SnO2 (P42/mnm) heavily doped with I to 1.1×10²¹ cm⁻³ (2.08% substitution of O), periodic neutral doping, host r2SCAN lattice, single mirror plane at the site, without spin-orbit coupling by DFT-r2SCAN (remark: not checked against measurements; another form is close in energy, and other methods may prefer it) -> number of conduction-band electrons per donor 1
Cl-doped wurtzite CdSe (P6₃mc) with Cl on 2.78% of the Se sites (4.9×10²⁰ cm⁻³), periodic doping, neutral charge state, lattice vectors held at pristine r2SCAN+rVV10 values, SOC off by LAK on r²SCAN geometries (remark: not checked against measurements) -> number of conduction-band electrons per donor 1
AlAs (F-43m) with Si on 6.25% of the Al sites (1.4×10²¹ cm⁻³), periodic array of neutral dopants, at the undoped r2SCAN lattice, no spin-orbit coupling by LAK on r²SCAN geometries (remark: not checked against measurements) -> number of conduction-band electrons per donor 1
Ta_Ti-doped cubic SrTiO3 (Pm-3m) at 3.7% Ti-site occupancy (6.2×10^20 cm^-3), neutral dopants in a periodic supercell, undoped r2SCAN lattice parameters, without SOC by TASK on r²SCAN geometries (remark: not checked against measurements; forms that distort the whole host were lower) -> number of conduction-band electrons per donor 1
BAs (space group F-43m) doped with S to 2.3×10²¹ cm⁻³ (6.25% substitution of As), neutral dopants in a periodic supercell, undoped r2SCAN lattice parameters, without SOC by HSE06 on r²SCAN geometries (remark: not checked against measurements) -> number of conduction-band electrons per donor 1, calculated host Eg without dopants 1.820 eV
F-43m 3C-SiC with O impurities filling 3.12% of the C sites (N_O = 1.5×10²¹ cm⁻³), neutral dopants in a periodic supercell, lattice constants fixed at the undoped r2SCAN values, 3m site symmetry, without SOC by LAK on r²SCAN geometries (remark: not checked against measurements; another form is close in energy, and other methods may prefer it) -> number of conduction-band electrons per donor 2